DFT results

wurtzite CoO(0001) with 5.7 bridging OH per nm² (a model of cobalt's native oxide), HfCl4 adsorbed on a full inhibitor layer of butylphosphonic acid (bound by BuPO3H2 → PC4H10O3* + H*; 2.8 per nm²), less one molecule per cell,, 1.40 nm² cell | r²SCAN+rVV10 | shortest distance from the molecule's Cl to the surface's Co: 2.27 Å | shortest distance from the molecule's Hf to the surface's O: 1.99 Å | height of the precursor's Hf above the undisturbed layer's top heavy atom: -3.1 Å | net Bader charge of the adsorbed molecule: -0.13 e